Task: estimate the r2SCAN meta-GGA result for AgPdNi<sub>3</sub> (C2/c).
Answer: mass density 10.02 g cm⁻³, ⟨d<sub>NN</sub>⟩ 2.542 Å, unit-cell edge length a 4.513 Å, unit cell dimension b 13.38 Å, length of lattice vector c 4.526 Å and angle β between the conventional lattice vectors a and c 108.8 deg

Task: estimate the rVV10 result for Te₄Sb₃AsBr₄ (Cm).
Answer: mass density 5.262 g cm⁻³, ⟨d<sub>NN</sub>⟩ 2.937 Å, unit-cell edge length a 13.01 Å, unit cell dimension b 8.432 Å, length of lattice vector c 9.700 Å and angle β between the conventional lattice vectors a and c 131.1 deg

Task: estimate the r2SCAN+rVV10 result for Ni5PTe2 (I4/mmm).
Answer: mass density 7.500 g cm⁻³, ⟨d<sub>NN</sub>⟩ 2.390 Å, unit-cell edge length a 3.802 Å, length of lattice vector c 17.75 Å and mean bond length between the P site and its 12 nearest neighbours 2.463 Å

Task: estimate the HSE06 hybrid DFT result for BaHfP2O8 (P-3m1).
Answer: mass density 4.607 g cm⁻³, ⟨d<sub>NN</sub>⟩ 1.690 Å, unit-cell edge length a 5.262 Å, length of lattice vector c 7.602 Å and mean bond length between the Hf site and its 6 nearest neighbours 2.050 Å

Task: estimate the r2SCAN meta-GGA result for AlHf<sub>4</sub>AsN<sub>2</sub> (P-6m2).
Answer: mass density 11.32 g cm⁻³, ⟨d<sub>NN</sub>⟩ 2.401 Å, unit-cell edge length a 3.295 Å, length of lattice vector c 13.17 Å and mean bond length between the Hf site and its 3 nearest neighbours 2.267 Å

Task: estimate the r2SCAN meta-GGA result for ordered Mg<sub>1.5</sub>Zn<sub>0.5</sub>Ag (Cmmm).
Answer: mass density 5.509 g cm⁻³, ⟨d<sub>NN</sub>⟩ 2.842 Å, unit-cell edge length a 4.671 Å, unit cell dimension b 14.02 Å, length of lattice vector c 3.260 Å and mean bond length between the Ag site and its 14 nearest neighbours 3.039 Å

Task: estimate the r2SCAN meta-GGA result for PtScLaSi<sub>2</sub> (I-4m2).
Answer: mass density 7.316 g cm⁻³, ⟨d<sub>NN</sub>⟩ 2.658 Å, unit-cell edge length a 4.266 Å, length of lattice vector c 10.85 Å and mean bond length between the Pt site and its 4 nearest neighbours 2.613 Å

Task: estimate the r2SCAN meta-GGA result for Al<sub>2</sub>Pd<sub>2</sub>MgCa (P-3m1).
Answer: mass density 4.735 g cm⁻³, ⟨d<sub>NN</sub>⟩ 2.724 Å, unit-cell edge length a 4.403 Å, length of lattice vector c 6.917 Å and mean bond length between the Al site and its 10 nearest neighbours 2.880 Å